Calculated properties

r²SCAN run on non-crystalline In–Ga–Zn oxide with [In]:[Ga]:[Zn] = 4:1:1, O atom (neighbours In at 2.15 Å (which has 4 O), In at 2.22 Å (5 O), In at 2.27 Å (6 O), In at 2.31 Å (6 O); 2.85 Å from the defect) at an O vacancy with one H 2.9 Å away (charge 0; as H on metal; the missing O was bonded to 3 In and 1 Zn; the metals nearest to the vacant site are In at 2.1 Å, In at 2.2 Å, Zn at 2.3 Å, In at 2.3 Å and In at 3.6 Å) (remark: not checked against measurements; a learned potential made the glass; it may ionize in a larger cell; this form is never the stable one in HSE06) finished: Fermi contact coupling A_iso of ¹⁷O = -45.5 MHz, principal ¹⁷O HFCC (smallest in magnitude) = -36.4 MHz, intermediate-magnitude principal value of the ¹⁷O hyperfine tensor = -36.5 MHz, principal value of A(¹⁷O) with the largest magnitude = -63.6 MHz
r²SCAN run on amorphous indium zinc oxide with an atomic In:Zn ratio of 2:1, O atom (neighbours Zn at 2.09 Å (which has 4 O), In at 2.10 Å (3 O), In at 2.17 Å (6 O), In at 2.27 Å (6 O); 3.16 Å from the defect) at an O vacancy holding one H (charge 0; as H on metal; the missing O was bonded to 3 In; nearest metals In at 1.8 Å, In at 2.3 Å, In at 2.3 Å, Zn at 3.1 Å and In at 3.5 Å) (remark: not checked against measurements; a learned potential made the glass; it may ionize in a larger cell; this form is never the stable one in HSE06) finished: Fermi contact coupling A_iso of ¹⁷O = -30.4 MHz, principal ¹⁷O HFCC (smallest in magnitude) = -22.1 MHz, intermediate-magnitude principal value of the ¹⁷O hyperfine tensor = -22.4 MHz, principal value of A(¹⁷O) with the largest magnitude = -46.8 MHz
HSE06 on r2SCAN geometries run on non-crystalline In–Ga–Zn oxide with [In]:[Ga]:[Zn] = 2:3:1, O atom (neighbours Ga at 1.81 Å (which has 3 O), Ga at 2.08 Å (5 O), In at 2.12 Å (5 O); 2.86 Å from the defect) at an O vacancy with one H 2.3 Å away (charge 0; as H on metal; the missing O was bonded to 2 In and 1 Ga; the metals nearest to the vacant site are Ga at 1.6 Å, In at 1.9 Å, In at 3.3 Å, In at 3.4 Å and Ga at 3.6 Å) (remark: not checked against measurements; a learned potential made the glass; this form is never the stable one in HSE06) finished: Fermi contact coupling A_iso of ¹⁷O = -47.3 MHz, principal ¹⁷O HFCC (smallest in magnitude) = -30.2 MHz, intermediate-magnitude principal value of the ¹⁷O hyperfine tensor = -30.7 MHz, principal value of A(¹⁷O) with the largest magnitude = -81.1 MHz
LAK on r2SCAN geometries run on amorphous indium zinc oxide with an atomic In:Zn ratio of 1:2, O atom (neighbours Zn at 1.89 Å (which has 4 O), Zn at 1.96 Å (3 O), Zn at 1.99 Å (4 O), In at 2.44 Å (6 O); 3.7 Å from the defect) at an O vacancy holding one H (charge 0; as H on metal; the missing O was bonded to 1 In and 3 Zn; nearest metals Zn at 2.0 Å, Zn at 2.3 Å, Zn at 2.3 Å, In at 2.4 Å and Zn at 2.7 Å) (remark: not checked against measurements; a learned potential made the glass; it may ionize in a larger cell; this form is never the stable one in HSE06) finished: Fermi contact coupling A_iso of ¹⁷O = -70.1 MHz, principal ¹⁷O HFCC (smallest in magnitude) = -56.4 MHz, intermediate-magnitude principal value of the ¹⁷O hyperfine tensor = -56.6 MHz, principal value of A(¹⁷O) with the largest magnitude = -97.3 MHz
LAK on r2SCAN geometries run on amorphous In-Ga oxide (In:Ga = 1:2), O atom (neighbours Ga at 1.84 Å (which has 3 O), Ga at 1.93 Å (5 O), In at 2.10 Å (6 O); 4.67 Å from the defect) at an O vacancy holding one H (charge 0; as H on metal; the missing O was bonded to 1 In and 2 Ga; nearest metals Ga at 1.8 Å, In at 2.2 Å, Ga at 2.3 Å, Ga at 3.3 Å and Ga at 3.7 Å) (remark: not checked against measurements; a learned potential made the glass; this form is never the stable one in HSE06) finished: Fermi contact coupling A_iso of ¹⁷O = -50.4 MHz, principal ¹⁷O HFCC (smallest in magnitude) = -35.8 MHz, intermediate-magnitude principal value of the ¹⁷O hyperfine tensor = -36.4 MHz, principal value of A(¹⁷O) with the largest magnitude = -79.0 MHz
r²SCAN run on non-crystalline In–Ga–Zn oxide with [In]:[Ga]:[Zn] = 2:1:2, O atom (neighbours In at 2.12 Å (which has 5 O), In at 2.13 Å (5 O), In at 2.27 Å (4 O); 4.45 Å from the defect) at an O vacancy holding one H (charge 0; as H on metal; the missing O was bonded to 1 In and 3 Zn; nearest metals Zn at 1.8 Å, Zn at 2.3 Å, Zn at 2.3 Å, In at 3.1 Å and Zn at 3.6 Å) (remark: not checked against measurements; a learned potential made the glass; this form is never the stable one in HSE06) finished: Fermi contact coupling A_iso of ¹⁷O = -64.3 MHz, principal ¹⁷O HFCC (smallest in magnitude) = -51.4 MHz, intermediate-magnitude principal value of the ¹⁷O hyperfine tensor = -51.6 MHz, principal value of A(¹⁷O) with the largest magnitude = -89.8 MHz
r²SCAN run on non-crystalline In–Ga–Zn oxide with [In]:[Ga]:[Zn] = 2:1:1, O atom (neighbours Ga at 1.84 Å (which has 4 O), In at 2.12 Å (4 O), In at 2.18 Å (5 O); 3.22 Å from the defect) at an O vacancy with one H 2.3 Å away (charge 0; as H on metal; the missing O was bonded to 4 In; the metals nearest to the vacant site are In at 1.9 Å, In at 2.3 Å, In at 2.6 Å, In at 2.8 Å and In at 3.5 Å) (remark: not checked against measurements; a learned potential made the glass; this form is never the stable one in HSE06) finished: Fermi contact coupling A_iso of ¹⁷O = -60.0 MHz, principal ¹⁷O HFCC (smallest in magnitude) = -50.3 MHz, intermediate-magnitude principal value of the ¹⁷O hyperfine tensor = -50.5 MHz, principal value of A(¹⁷O) with the largest magnitude = -79.2 MHz
HSE06 on r2SCAN geometries run on low-density a-InGaZnO4 (ρ = 5.24 g/cm³), O atom (neighbours Ga at 1.84 Å (which has 4 O), Zn at 1.94 Å (4 O), In at 2.05 Å (3 O); 3.66 Å from the defect) at an O vacancy holding one H (charge 0; as H on metal; the missing O was bonded to 2 In and 2 Zn; nearest metals Zn at 1.8 Å, Zn at 2.0 Å, Ga at 3.3 Å, In at 3.3 Å and In at 3.4 Å) (remark: not checked against measurements; a learned potential made the glass; it may ionize in a larger cell; this form is never the stable one in HSE06) finished: Fermi contact coupling A_iso of ¹⁷O = -83.0 MHz, principal ¹⁷O HFCC (smallest in magnitude) = -66.0 MHz, intermediate-magnitude principal value of the ¹⁷O hyperfine tensor = -66.0 MHz, principal value of A(¹⁷O) with the largest magnitude = -117 MHz